Calculated properties

1. Ta(NtBu)(NEt2)3 adsorbed on bare AlN(10-10), coverage 0.59 per nm², intact: r2SCAN+rVV10 (remark: partly dissociated, with a bond stretched by over 18%) shortest bond from adsorbate Ta to surface N 2.12 Å, shortest bond from adsorbate N to surface Al 1.95 Å, largest change in Ta-N bond length on adsorption 0.375 Å, largest change in C-N bond length on adsorption 0.037 Å, largest change in C-H bond length on adsorption -0.011 Å